Compound, Symmetry, Functional, Magnetization M [μB/atom]
AcOBr, "P4/nmm, no. 129", rev-vdW-DF2, 0.0
Ti2Al, "P6_3/mmc, no. 194", DFT (PBEsol), 0.0